| Formula | Symmetry | Case | Method | Remark | Result |
|---|---|---|---|---|---|
| near-interface Ge vacancy, HfO₂/SiO₂ on (001) Si₀.₇₅Ge₀.₂₅ strained to the Si lattice | - | 1.7 Å into the Si0.75Ge0.25 from interface 4, the lower (001) face of Si0.75Ge0.25 against SiO2, at a site bonded to 4 Si, Fermi level at the VBM of Si0.75Ge0.25, against Ge | HSE | one site in one model; the defect moves or rebonds away from this site; its rebonding leaves an atom further out short of a bond; not converged with the cell's size; not checked against measurements | formation energy (q = +2) 2.35 eV |
| Ni2Al3 | P-3m1 | interstitial S, S takes a site of Ni and pushes that atom out, under 1 bar of S2, if no compound forms | PBEsol on rescaled r²SCAN geometries | not checked against measurements; the lowest interstitial has a host atom off its site, which may take a high barrier to reach; in the undisturbed crystal it would dissolve less, bind to vacancies more strongly and perhaps move faster | log₁₀ c_eq (dissolved S atoms per host atom, T = 100 °C) -8.7; log₁₀ c_eq (dissolved S atoms per host atom, T = 400 °C) -6.8; log₁₀ c_eq (dissolved S atoms per host atom, T = 800 °C) -5.8 |
| zircon-type ZrSiO₄ | - | defect pair of nitrogen on the oxygen site and a missing oxygen atom, charge +2, spin 1/2, about Cs symmetry, nucleus: Zr with 6 O at 2.01 to 2.22 Å and 1 N at 2.28 Å, 2.28 Å from the atom with the most spin | DD-PBE0 on HSE06 geometries | - | ⁹¹Zr nuclear quadrupole coupling constant (NQCC) -59.9 MHz; ∫(ρ↑ − ρ↓) dV over the atom's Voronoi cell -0.014 electrons |
| substitutional C on the Si site with added F near the SiO₂/4H-SiC{0001} interface | - | 3.2 Å into the 4H-SiC from interface 1, the Si face, (0001), of 4H-SiC against SiO2 | HSE | one site in one model; its depth differs with its charge | total spin magnetic moment (q = +1) 0.00 Bohr magnetons |
| C1 Mo2 | #60 | V_C–O complex, O next to 6 Mo, including the vacancy's formation, O taken from H2O with release of H2, removed C referred to the pure element | r²SCAN | not checked against measurements | dissolution energy neglecting zero-point vibrations 1.71 eV; ZPE-corrected solution energy 1.48 eV |
| 4H-SiC | P63mc | P on C's site next to Ti on Si's site, 4H polytype, charge 0, spin 1/2, on the quasi-cubic site of C and the quasi-cubic site of Si, about Cs symmetry, nucleus: Si with 4 C at 1.83 to 1.90 Å, 3.23 Å from the atom with the most spin, mean of 2 alike | HSE | not fully relaxed; the isotropic part lacks core polarization | weakest principal silicon-29 hyperfine coupling -13.2 MHz; ²⁹Si hyperfine parameter A_2 (principal values ordered by magnitude) -13.9 MHz; ²⁹Si HF tensor principal value A_ii (largest in magnitude) -16.7 MHz |
| AlH(CH3)I adsorbed on Al/Cu-terminated η2-CuAl(001) (axes b < c < a) | - | - | detailed balance with unit sticking on RPBE//rev-vdW-DF2 | the same calculation in rev-vdW-DF2 missed its lab check on binding energies | log10(k_des/s⁻¹) at 200 °C 3.2; log10(k_des/s⁻¹) at 300 °C 5.7; log10(k_des/s⁻¹) at 400 °C 7.4 |
| rearranged model of F-containing a-Al₂O₃ with HF adsorbed at an areal density of 5.4 nm⁻² | - | removal of one surface atom as H2O(g), 1.11 nm² cell | HSE06//r²SCAN+rVV10 | not checked against measurements; a rebuilt layer, which a real surface needn't reach; an upper bound; one patch of a glass that a learned potential made | removal energy at the easiest site found, with any ligands taken from the surface 1.03 eV |
| Sn substituting for Si at the (113) twin boundary in C54 TiSi2 | - | one solute atom per 0.72 nm², with a the shortest axis and c the longest | r²SCAN | not checked against measurements | energy of the solute at its most stable segregation site minus that on a substitutional site in bulk TiSi₂ -1.06 eV |
| GaN(10-10), with one NH2 on each top Ga and one H on each top N | - | adsorbed product of the step NH2* + H2S → SH* + NH3, coverage 1.01 per nm² | r²SCAN on r²SCAN+rVV10 geometries | the product may have lower forms | ΔVL on adsorption with respect to the adsorbate-free substrate 0.42 eV |
| ZrN(100)-supported Sn_6 cluster (bare support) | - | lowest form found, unreacted with the surface | r²SCAN+rVV10 | this method missed its lab check; the flat form isn't level | −E_form per atom of the adsorbed cluster, relative to isolated adatoms (positive = stable) -0.27 eV; dissociation energy for loss of one atom as an isolated adatom -0.63 eV; energy released per atom on forming the adsorbed cluster from free gas-phase atoms (positive if exothermic) 3.62 eV; energy to split into supported clusters of 4 and 2 atoms -0.42 eV; energy to split into supported clusters of 3 and 3 atoms -0.53 eV |
| Al8 As7 Sb1 | #216 | silicon on the antimony site, an ordered alloy | HSE | may be too deep; not checked against measurements | (0/-) charge transition level above the VBM 0.28 eV; (0/-) charge transition level below the CBM 1.38 eV |
| isolated Hf adatom at the A-type step (square microfacet) of Os(0001) | - | - | transition-state theory on PBEsol with r²SCAN+rVV10's prefactor | the same calculation in r2SCAN+rVV10 missed its lab check on barriers; the prefactor is assumed, and may be tenfold off | exchange rate per path for step descent at 25 °C 8.2e-06 s⁻¹; exchange rate per path for step descent at 100 °C 0.026 s⁻¹; exchange rate per path for step descent at 250 °C 240 s⁻¹; exchange rate per path for step descent at 400 °C 39000 s⁻¹ |
| missing O atom near the interface of Al-doped HfO₂/SiO₂ on an Si(001) substrate | - | 0.2 Å into the amorphous HfO2 from interface 3, the second interface of SiO2 with HfO2, total charge +1, reaction: H in the O vacancy → the vacancy + H on a nearby anion | HISS + transition-state theory with a kT/h prefactor | one path at one site in one model; an end point may not be fully relaxed; more than one step, with one saddle converged; not checked against measurements | base-10 logarithm of the zero-point-corrected forward rate in s⁻¹ at 125 °C -14.6; base-10 logarithm of the zero-point-corrected forward rate in s⁻¹ at 400 °C -3.2 |
| gaseous BaMe2 | - | name: dimethylbarium | G0W0@ωB97X-D3(BJ)//ωB97X-D3(BJ) | - | E_B of occupied level 1 (numbered from the HOMO, degenerate levels grouped) 6.7 eV |
| ZnSnO₃ glass | - | reaction Zn-O + H2 → Zn-H + H-O of one molecule with one Zn-O bond, at one 2 Å bond picked for a low transition state, with the attacked Zn bonded to 4 O, and the leaving O to 1 Zn and 2 Sn at angles of 102° and 117° to the bond, with the molecule beside it, before it reacts | r²SCAN+rVV10 | a learned potential made the glass; other bonds change too | Zn–O distance for the scissile bond (attacked to departing atom) 3.08 Å; distance between the attacked Zn and the attacking H of the molecule 1.92 Å; r(attacking H···transferred H) 0.79 Å; distance of the transferred hydrogen atom from the leaving oxygen atom 2.12 Å |
| the reaction MoO2Br2* → MoO2Br* + Br* on Si-terminated tetragonal MoSi2(112) precovered with 4.0 N(CH3)2 per nm² | - | 1.24 nm² cell | RPBE//rev-vdW-DF2 | the surface itself rearranges; the saddle has no imaginary mode on a rigid slab; the reactant is unbound in this method, so this means little | E_a from the adsorbed reactant 0.29 eV |
| Ca solute atom at the [001] symmetric tilt Σ5 (310) grain boundary in face-centred cubic Cu | - | one solute atom per 0.81 nm² | r²SCAN | not checked against measurements | E(solute at its as-cleaved free-surface site) − E(solute on a substitutional site in bulk Cu) -2.75 eV |
| the gas-phase reaction Hf(CH3)2Cp2 + HOSiH2OSiH2OH → Hf(OSiH2OSiH2OH)(CH3)2Cp + CpH | - | path: direct proton transfer from the second OH; second reactant: a molecular model of a pair of neighbouring silanols; surface modeled: silica | ωB97M-V//ωB97X-D3(BJ) | - | Eckart tunneling correction factor for the highest transition state at 100 °C 3.2; Eckart tunneling correction factor for the highest transition state at 200 °C 2; Eckart tunneling correction factor for the highest transition state at 300 °C 1.6; Eckart tunneling correction factor for the highest transition state at 400 °C 1.4 |
| Co1 Si2 | #225 | randomly distributed Cl_Co substitutional defects, 5.8 per 100 lattice sites, or 17% of the Co sites | GGA-PBEsol | many defects may have changed form on relaxing; not fully relaxed | atomic RMSD from ideal lattice sites 0.37 Å; ε_max, largest principal strain against the volume-matched perfect crystal, in any cell, ±2 pp 2.5 % |
| clean wurtzite ZnO(101̄0) surface | - | recoil ejection of Zn from the surface, kick 50° from the outward normal at a random open azimuth to the Zn atom, which has 3 Zn-O bonds to the surface and lies 0.34 Å below the highest atom, 1.34 nm² cell at 0 K | r²SCAN molecular dynamics | not checked against measurements; may be off, as the trajectory didn't conserve energy well; it probably has to squeeze past another atom; from the kinematics of one elastic head-on hit from behind, so not a sputtering threshold | He ion energy at which the maximum energy transfer equals the threshold recoil energy 48.4 eV; Ne ion energy at which the maximum energy transfer equals the threshold recoil energy 14.6 eV; Ar ion energy at which the maximum energy transfer equals the threshold recoil energy 11.2 eV; Kr ion energy at which the maximum energy transfer equals the threshold recoil energy 10.7 eV; Xe ion energy at which the maximum energy transfer equals the threshold recoil energy 11.9 eV; min. e-beam energy for threshold recoil 252 keV |
| Al1 N1 | - | defect pair of silicon on the aluminum site and titanium on the aluminum site, charge 0, spin 1, about C1 symmetry, nucleus: Al with 4 N at 1.83 to 1.97 Å, 3.14 Å from the atom with the most spin | DD-PBE0 on HSE06 geometries | - | ²⁷Al C_Q 6.29 MHz; ∫(ρ↑ − ρ↓) dV over the atom's Voronoi cell 0.006 electrons |
| In2O3 (Ia-3) with Mn on 3.12% of the In sites (9.5×10²⁰ cm⁻³) | - | periodic array of neutral dopants, site beside 6 O, at the undoped r2SCAN lattice, site symmetry 2, no spin-orbit coupling | HSE06 on r²SCAN geometries | not checked against measurements; another form is close in energy, and other methods may prefer it | calculated center of gravity of the majority-spin in-gap impurity band relative to the valence-band maximum 0.58 eV; calculated E_min − E_VBM for the majority-spin impurity band in the gap 0.56 eV; calculated top of the majority-spin in-gap impurity band relative to the VBM 0.59 eV; fractional occupation of the majority-spin impurity band in the band gap 100 %; weight of the majority-spin in-gap impurity states on the Mn site 32 %; contribution of the atoms neighboring Mn to the majority-spin in-gap impurity band 50 % |
| SiH3SiH2SiH2 adsorbed on Si/Ti-terminated Ti5Si3(0001) | - | - | r²SCAN+rVV10//rev-vdW-DF2 | the same calculation in rev-vdW-DF2 missed its lab check; run without spin, with rev-vdW-DF2's change with spin added; the program warned about an electronic state; an adsorbate has partly split; some starts fell apart, so it may be short-lived | ΔE_form (ref. SiH₄(g) and H₂(g)) -3.19 eV |